DFT results

1. 2H-MoS2, Re-on-Mo substitution adjacent to an interstitial H atom, 2H polytype, at the measured lattice, charge 0, Cs symmetry, local vibrational mode: the 3rd highest of 3, a bend or wag of H across its bond to S: RPBE harmonic vibrational frequency 686 cm⁻¹
2. Mg and Si co-doped wurtzite Al0.67Sc0.33N (2.08% and 2.08% of cation sites, respectively), unstressed, disorder represented by a single Al30Sc16SiMgN48 quasirandom cell: r²SCAN piezoelectrically stiffened longitudinal sound velocity along the c axis 8.84 km/s
3. silicon nitride wet-etch step in which water, aided by NH3, cleaves the Si-N bond of the model cluster Si(NH2)2(OH)-NH2 in aqueous solution, explicit solvation by 3 further H2O, 1 mol dm⁻³ etchant, associative mechanism as an alternative to the lowest route found: r2SCAN-D4/SMD//B3LYP-D4 (remark: this method missed its lab check; ωB97M-V's Si-N barriers are far below those from measured etch rates) Gibbs free energy of activation ΔG‡ at 25 °C for the greatest climb from the reactants or any previously reached minimum 48.7 kJ mol⁻¹
4. cubic Y2O3, Ge-on-Y substitution adjacent to a Ge-on-Y substitution, defect charge -2, 6-fold Y site (Y–O 2.25–2.33 Å) and 6-fold Y site (Y–O 2.28 Å): r²SCAN q_Bader(O) for one atom 1.7 Å from the defect center -1.40 e, q_Bader(O) for one atom 1.9 Å from the defect center -1.40 e, q_Bader(O) for one atom 2.7 Å from the defect center -1.43 e, q_Bader(Y) for one atom 2.8 Å from the defect center 2.20 e, q_Bader(O) for one atom 3.0 Å from the defect center -1.43 e, q_Bader(Y) for one atom 3.2 Å from the defect center 2.21 e
5. MoP [#187], vacancy-assisted Os migration, at a P lattice site with a paired P vacancy, rich limits bounded by the pure elements or by spontaneously forming vacancies, no competing compounds included: RPBE on r2SCAN geometries (remark: the same calculation in r2SCAN missed its lab check; an upper bound; diffusion in real samples may be far faster) diffusion activation energy at the equilibrium vacancy concentration under Mo-rich conditions 2.76 eV, diffusion activation energy at the equilibrium vacancy concentration under P-rich conditions 4.01 eV
6. Pt [Fm-3m], Ti on Pt's site at the coherent twin boundary on (111): r²SCAN titanium Bader net charge at the nearest site to the fault plane 1.71 e, distance between titanium and its closest atom, for Ti on the site nearest the fault plane 2.739 Å, net atomic charge of Ti from Bader analysis, far from the fault 1.71 e, nearest-neighbor distance of Ti far from the fault 2.732 Å, relaxation volume far from the fault -0.9 Å3
7. the reaction SiH2I2* → SiH2I* + I* on Ni-terminated δ-Ni2Si(100) (axes b < a < c) precovered with 2.9 PF3 per nm², 1.05 nm² cell: r2SCAN+rVV10//rev-vdW-DF2 (remark: the same calculation in rev-vdW-DF2 missed its lab check on clean surfaces' barriers; the layer rearranges into a higher form than its reference, and a lower one may exist) E_a,rev (from separately adsorbed products) 1.23 eV, energy of the activated complex relative to the reactant in the gas phase -2.05 eV, difference in gas-referenced transition-state energy between the covered and clean surfaces (covered − clean) 0.46 eV
8. pristine β-Si3N4(0001), C atom (in C2H5; bonded to 3 H and C) of reacted C2H6 (split into C2H5 (on Si) and H (on N)), areal coverage of 0.67 per square nanometer: r2SCAN ΔSCF on r2SCAN+rVV10 geometries (remark: not checked against measurements; the surface is metastable, as it has a lower form; other products may be lower) ΔE_B(C 1s) relative to C coordinated by 3 H and one C in C2H6 gas -0.81 eV, initial-state C 1s CLS vs. C with 3 H and one C as nearest neighbors in C2H6 vapor 0.51 eV, C 1s BE shift due to final-state effects (ref. C bound to 3 H and C in C2H6 vapour) -1.32 eV